DFT results

According to HSE06, CrSn2 (No. 180) (biaxially strained by +0.75% in the (0001) plane) has a magnetization M of 1.18 μ_B/atom.
At the HSE06 level, Na2BePbP2 (No. 156) (biaxially strained by -2% in the (0001) plane) shows a mean atomic volume of 21.2 Å³ per atom.
At the r²SCAN-L level, RhPt5 (No. 123) ((001)-plane biaxial strain: +4.5%, cell clamped out of plane) shows a calculated E_g of 0.00 eV.
According to MN12-SX, Mg2HfGeO6 (No. 146) has a calculated E_g of 5.87 eV.
At the HSE12 level, BaBiS3 (Pm-3m) shows a density of states N(E) averaged over approximately E_F ± 0.2 eV of 0.174 states/eV per atom, a Voigt–Reuss–Hill shear modulus of 30.38 GPa, an aggregate Young's modulus Y (VRH) of 77.66 GPa, an elastic constant C11 of 114.1 GPa, an elastic constant C12 of 30.42 GPa and an elastic constant C44 of 24.47 GPa.
At the HSE06 level, La2AgAuSn4 (No. 38) shows a mean atomic volume of 25.8 Å³ per atom.
At the WC level, WIr2Co (No. 139) (remark: doubtful: it includes the strain energy of another functional's geometry) shows an E − E(Amm2) of 50.79 meV per atom.
At the rVV10 level, TiPt2Se3Te3 (P3m1) shows an E_f of -0.44 eV per atom.
According to r2SCAN, HfZr2Zn3 (I4/mmm) (I4/mmm order with 56% unlike pairs) has a density of states N(E) averaged over approximately E_F ± 0.4 eV of 0.409 states/eV per atom and an energy per atom referenced to the P4/mmm atomic arrangement of 0.643 meV per atom.
At the SevenNet-l3i5 (machine-learned potential) level, NpGa3 (Pm-3m) shows an E_f of -0.19 eV per atom.
At the r2SCAN level, NaLi2Rh3S6 (No. 148) (uniaxially strained by -0.8% along [0001]) shows a mean atomic volume of 16.5 Å³ per atom.
At the PBEsol+DMFT level, Ta3FeNi (No. 67) shows a maximum long-time d-shell magnetic moment in the paramagnetic phase of 1.242 Bohr magnetons, a largest unscreened (instantaneous) d-shell local moment of 2.077 Bohr magnetons and a m*/m_band of 2.357.
At the rSCAN level, Mg2TiO4 (magnesium orthotitanate) (No. 74) (biaxially strained by -1.6% in the (010) plane) shows a calculated direct gap E_g,dir of 3.837 eV.
At the r2SCAN level, Rb3AlF6 (No. 139) shows a calculated E_g of 6.41 eV.
At the PBEsol level, BaSiO3 (barium metasilicate) (No. 19) shows an electron effective mass of 0.42 m_0.
According to optPBE-vdW, LaOsSbO6 (No. 149) has a magnetization M of 0.22 μ_B/atom.
At the vdW-DF-cx level, BaLa2Fe (R-3m) shows a density of states N(E) averaged over approximately E_F ± 0.2 eV of 0.960 states/eV per atom and an avg. Fermi velocity v_F of 2.580 10⁵ m/s.
At the HSEsol level, FeNiCu2 (I-4m2) shows a density of states N(E) averaged over approximately E_F ± 0.2 eV of 0.163 states/eV per atom, a spin polarization near E_F of 35.02 % and a largest on-site spin moment of 3.480 Bohr magnetons.
According to PBEsol, Hf5C4O (No. 166) has a calculated E_g of 0.00 eV.
According to HSE06+D3, GaSF (No. 38) (remark: doubtful: two programs disagree under rev-vdW-DF2) has a cell length c of 5.782 Å.
According to HSE06+D3, beta-acetonitrile (C2H3N) (Cmc21) has a calculated direct gap E_g,dir of 8.417 eV and a hole effective mass (harmonic mean over directions) of 2.047 m_0.
At the r2SCAN level, Ag2InBiI6 (R3) (on the lattice of K2InBiI6) shows a hole effective mass (harmonic mean over directions) of 0.685 m_0.
According to rVV10, C6H14AgN4O12 (P-1) (-1% biaxial strain in the (001) plane) has a mean atomic volume of 9.2 Å³ per atom.
According to PET-OMAD-S+D3(BJ) (machine-learned potential), InGa7Se7S (No. 156) (biaxially strained by +1% in the (0001) plane) has a strain energy per atom of 1.600 meV per atom and a direction-averaged in-plane stress σ_ip (positive for tension) of 1.089 GPa.
At the HSE06 level, Mg2MoO5 (No. 63) (external pressure of 15 GPa) shows a calculated direct gap E_g,dir of 3.475 eV.
According to r2SCAN, Zr3VC3N (No. 160) has a density of states N(E) averaged over approximately E_F ± 0.2 eV of 0.214 states/eV per atom.
At the r²SCAN+D3(BJ) level, Ag2HgSnS2Se2 (No. 38) shows an E_onset (α = 10 μm⁻¹) of 1.581 eV, a reflectivity at 589 nm of 26.13 %, an index of refraction n for 589 nm light of 2.824, an index of refraction n for 193 nm light of 2.140 and a 193 nm extinction coefficient of 1.595.
At the MACE-MPA-0 (machine-learned potential) level, MgSc2SnO (No. 123) shows an elastic constant C44 of 10.15 GPa and a ν_H of 0.339.
According to PET-OMAD-S (machine-learned potential), NbMo (No. 166) has a minimum optical phonon frequency ω_min at the Γ point (imaginary modes negative) of 182.6 cm-1.
At the r2SCAN level, TiVCr2N4 (Pmmm) shows a density of states N(E) averaged over approximately E_F ± 0.4 eV of 0.492 states/eV per atom, a spin polarization near E_F of 46.19 % and a largest on-site spin moment of 2.792 Bohr magnetons.
At the GW (G0W0 from HSE06) level, MgHg3S4 (No. 160) shows a calculated direct gap E_g,dir of 1.047 eV.
At the r2SCAN level, ZnFe3S4 (No. 215) (remark: not the ground state; doubtful) shows a density of states N(E) averaged over approximately E_F ± 0.2 eV of 1.054 states/eV per atom, a Voigt–Reuss–Hill shear modulus of 24.40 GPa, an aggregate Young's modulus Y (VRH) of 66.14 GPa, an elastic constant C11 of 133.3 GPa, an elastic constant C12 of 47.62 GPa and an elastic constant C44 of 16.43 GPa.